At the r2SCAN meta-GGA level, NiPt6Al2 in Fmmm shows a Fermi-level density of states of 0.55 per eV per atom.
According to r2SCAN meta-GGA, LaMg₆Ga₂ in P4/mmm, No. 123 has a Fermi-level density of states of 0.35 per eV per atom.
According to r2SCAN meta-GGA, V5W5Mo2 in C2/m has a Fermi-level density of states of 0.61 per eV per atom.
At the r2SCAN meta-GGA level, Hf₃Pt₄ in R3̄, No. 148 shows a Fermi-level density of states of 0.48 per eV per atom.
At the r2SCAN meta-GGA level, CrMnB in Fddd, No. 70 shows a Fermi-level density of states of 0.77 per eV per atom.
At the r2SCAN meta-GGA level, Au₂AlSn₂ in Cmc2₁, No. 36 shows a Fermi-level density of states of 0.27 per eV per atom.
According to r2SCAN+rVV10, Fr₂Al₂Sb₃ in C2/m, No. 12 has a Fermi-level density of states of 0.22 per eV per atom.
According to r2SCAN meta-GGA, La₈CoIn₂ in C2/m, No. 12 has a Fermi-level density of states of 0.91 per eV per atom.
According to r2SCAN meta-GGA, W₃Al₂Si₄ in C2, No. 5 has a Fermi-level density of states of 0.37 per eV per atom.
At the r2SCAN meta-GGA level, Sc2ZnSi2 in P4/mbm shows a Fermi-level density of states of 0.25 per eV per atom.
According to r2SCAN meta-GGA, Pd8AgGe2 in Immm has a Fermi-level density of states of 0.39 per eV per atom.
According to r2SCAN meta-GGA, Sr₂ZnIn₂ in C2/m, No. 12 has a Fermi-level density of states of 0.69 per eV per atom.